{"compound": "tetragonal Au3In4Sn2", "space_group": "I-4m2", "method": "PET-OMat-S (machine-learned potential)", "E_form [eV/atom]": -0.21}